dissociation of adsorbed HCHO into adsorbed HCO and H on Ir(100) by rev-vdW-DF2 (remark: this method missed its lab check) → reaction barrier measured from the adsorbed reactant 0.00 eV, transition-state energy referenced to the vapour-phase reactant -1.48 eV